bilayer of MoSSe (S-Mo-Se from the bottom) on MoSe2 midway between AbA BaB and AbA CbC stacking, site order bottom to top, uppercase = anion, coherently strained layers by LDA (remark: not checked against measurements) → energy measured from that of the AbA BaB registry 28.17 meV per unit cell, interlayer separation measured between the facing planes of atoms 3.121 Å, electrostatic potential difference (vacuum above minus vacuum below) 590.4 mV
an antiparallel bilayer of WSe2 in AbA CbC stacking, sites lettered from the bottom, anions in capitals by LDA (remark: not checked against measurements) → energy measured from that of the AbA BaB registry 37.46 meV per unit cell, interlayer separation measured between the facing planes of atoms 3.235 Å, interlayer shear mode (SM) frequency for rigid layers 9.1 cm^-1, interlayer breathing mode frequency in the rigid-layer approximation 21.4 cm^-1
bilayer of H-WSTe (S-W-Te from the bottom) on MoSe2 in AbA AcA stacking, site order bottom to top, uppercase = anion, coherently strained layers by r2SCAN+rVV10 (remark: not checked against measurements) → energy measured from that of the AbA BaB registry 73.32 meV per unit cell, interlayer separation measured between the facing planes of atoms 3.742 Å, electrostatic potential difference (vacuum above minus vacuum below) 1433.8 mV
antiparallel bilayer of MoSe2 on WSe2 in AbA AcA stacking, site order bottom to top, uppercase = anion, coherently strained layers by LDA (remark: not checked against measurements) → energy measured from that of the AbA BaB registry 75.28 meV per unit cell, interlayer separation measured between the facing planes of atoms 3.755 Å, electrostatic potential difference (vacuum above minus vacuum below) -18.9 mV
bilayer of MoSSe (Se-Mo-S from the bottom) on WSe2 in AbA AcA stacking, site order bottom to top, uppercase = anion, coherently strained layers by HSE06-D3(BJ) on r2SCAN+rVV10 geometries (remark: not checked against measurements; sensitive to the layer spacing, which this method didn't relax) → energy measured from that of the AbA BaB registry 132.91 meV per unit cell
antiparallel bilayer of H-MoTe2 midway between AbA BaB and AbA CbC stacking, stacking written from the bottom layer up, anion sites capitalized by r2SCAN+rVV10 (remark: not checked against measurements) → energy measured from that of the AbA BaB registry 34.33 meV per unit cell, interlayer separation measured between the facing planes of atoms 3.727 Å
an antiparallel bilayer of MoS2 in AbA AcA stacking, sites lettered from the bottom, anions in capitals by r2SCAN+rVV10 (remark: not checked against measurements) → energy measured from that of the AbA BaB registry 67.89 meV per unit cell, interlayer separation measured between the facing planes of atoms 3.685 Å
bilayer of WSSe (Se-W-S from the bottom) on WSSe (S-W-Se from the bottom) in AbA AcA stacking, stacking written from the bottom layer up, anion sites capitalized by rev-vdW-DF2 (remark: not checked against measurements; sensitive to the choice of valence shells) → energy measured from that of the AbA BaB registry 70.95 meV per unit cell, interlayer separation measured between the facing planes of atoms 3.769 Å
antiparallel bilayer of WS2 on MoS2 in AbA AcA stacking, site order bottom to top, uppercase = anion, coherently strained layers by LDA (remark: not checked against measurements) → energy measured from that of the AbA BaB registry 66.85 meV per unit cell, interlayer separation measured between the facing planes of atoms 3.618 Å, electrostatic potential difference (vacuum above minus vacuum below) 15.7 mV
bilayer of WSSe (Se-W-S from the bottom) on MoSSe (Se-Mo-S from the bottom) in AbA AcA stacking, site order bottom to top, uppercase = anion, coherently strained layers by LDA (remark: not checked against measurements) → energy measured from that of the AbA BaB registry 72.43 meV per unit cell, interlayer separation measured between the facing planes of atoms 3.670 Å, electrostatic potential difference (vacuum above minus vacuum below) -1339.3 mV
a bilayer of H-MoSTe (Te-Mo-S from the bottom) on MoSe2 midway between AbA BaB and AbA CbC stacking, sites lettered from the bottom, anions in capitals, strained to a common lattice by LDA (remark: not checked against measurements) → energy measured from that of the AbA BaB registry 42.83 meV per unit cell, interlayer separation measured between the facing planes of atoms 3.437 Å, electrostatic potential difference (vacuum above minus vacuum below) -1259.4 mV
antiparallel bilayer of WS2 midway between AbA BaB and AbA CbC stacking, stacking written from the bottom layer up, anion sites capitalized by LDA (remark: not checked against measurements) → energy measured from that of the AbA BaB registry 27.55 meV per unit cell, interlayer separation measured between the facing planes of atoms 3.119 Å
an antiparallel bilayer of H-WTe2 on H-MoTe2 in AbA AcA stacking, sites lettered from the bottom, anions in capitals, strained to a common lattice by r2SCAN+rVV10 (remark: not checked against measurements) → energy measured from that of the AbA BaB registry 92.14 meV per unit cell, interlayer separation measured between the facing planes of atoms 4.235 Å, electrostatic potential difference (vacuum above minus vacuum below) 17.9 mV
two-layer heterostack of H-WSTe atop WSe2 with an AbA CbC stacking sequence and Te below and S above the upper layer's W plane, site order bottom to top, uppercase = anion, coherently strained layers by optB86b-vdW (remark: not checked against measurements; sensitive to the choice of valence shells) → energy measured from that of the AbA BaB registry 39.58 meV per unit cell, interlayer separation measured between the facing planes of atoms 3.553 Å
a bilayer of MoSSe (S-Mo-Se from the bottom) on MoSSe (Se-Mo-S from the bottom) in AbA AcA stacking, sites lettered from the bottom, anions in capitals by HSE06-D3(BJ) on r2SCAN+rVV10 geometries (remark: not checked against measurements; sensitive to the layer spacing, which this method didn't relax) → energy measured from that of the AbA BaB registry 114.15 meV per unit cell